Computed values

* Au2Cu4PdSn5 (space group P3m1), Ni_Cu (site 1 of 4), 1 in 12: r²SCAN+rVV10 (remark: doubtful: it includes the strain energy of another functional's geometry) substitution energy -0.53 eV
* AlPd3Sc2 (space group P-3m1), V_Pd× (next to 1 Al, 6 Pd and 7 Sc), 48-atom cell: HSEsol density of states within about 0.4 eV of the Fermi level 0.445 states/eV per atom
* Hf2Ru (space group P4/mmm), (110) surface plane, 6.8 Å film: HSE06 hybrid DFT calculated band gap 0.00 eV
* CdPb5S6 (space group P-3m1): r2SCAN meta-GGA hole mass (harmonic mean over directions) 0.229 m_e
* Cd5STe4 (space group Imm2), (100) surface, 9.0 Å film: r2SCAN meta-GGA electron affinity 3.80 eV
* K2HN3C3O3 (space group Cmcm), V_C× (site 1 of 2), 24-atom cell, from the pure elements: r2SCAN meta-GGA defect formation energy 4.15 eV
* CoFe3Mn (space group Imm2), (010) surface plane, 3.5 Å film: r2SCAN meta-GGA (remark: doubtful: it includes the strain energy of another functional's geometry) surface energy 1.60 J/m²
* ScTe3Y (space group P21/m), (010) surface plane, 4.2 Å film: r2SCAN meta-GGA surface energy 0.40 J/m²